DFT results

BaGe2O5 (No. 14) by r²SCANh, of the electrons alone, at long wavelengths → refractive index 1.795, Δn 0.110
inverse spinel NiFe2O4 (No. 74) by HSE06, on the structure from r²SCAN+U, of the electrons alone, at long wavelengths → refractive index 2.311, Δn 0.064 [measured: NiFe2O4 (trevorite, Fd-3m): refractive index 2.3 (at 589 nm)]
NiWO4 (P2/c) by HSE06, of the electrons alone, at long wavelengths → refractive index 2.209, Δn 0.125
hexagonal perovskite Ba5Nb4O15 by HSEsol, of the electrons alone, at long wavelengths → refractive index 2.110, Δn 0.121
CaV3O8 (P21/m) by PBEsol+U, of the electrons alone, at long wavelengths → refractive index 3.356, Δn 2.213
SrFeSbO5 (Pbam) by HSE06, on the structure from r²SCAN+U, of the electrons alone, at long wavelengths → refractive index 1.960, Δn 0.188
SrVO2(PO4) (No. 14) by r²SCAN, of the electrons alone, at long wavelengths → refractive index 1.860, Δn 0.107
Sr2GdRuO6 (P21/c) by HSE06, on the structure from r²SCAN, of the electrons alone, at long wavelengths → refractive index 2.214, Δn 0.015